gaseous GaH2(NiPr2) (name: (diisopropylamido)dihydridogallium) was studied in binary-encounter-Bethe (BEB) theory on Hartree-Fock orbitals with an ωB97M-V threshold (remark: this method missed its lab check), where its peak total electron-impact ionization cross section equals 21.6 Å².

Within binary-encounter-Bethe (BEB) theory on G0W0 levels//ωB97X-D3(BJ), gaseous LaH(iPr)2 (name: hydridodiisopropyllanthanum) (remark: not checked against measurements) is found to have a peak total electron-impact ionization cross section of 26.4 Å² and an electron energy at the peak of the ionization cross section of 66 eV.

Within binary-encounter-Bethe (BEB) theory on G0W0 levels//ωB97X-D3(BJ), gaseous AsF4 (name: arsenic tetrafluoride) (remark: this method missed its lab check) is found to have a peak total electron-impact ionization cross section of 7.52 Å².

Within binary-encounter-Bethe (BEB) theory on Hartree-Fock orbitals with an ωB97M-V threshold, gaseous Ge(allyl)2 (name: bis(allyl)germanium) (remark: this method missed its lab check) is found to have a peak total electron-impact ionization cross section of 18.7 Å².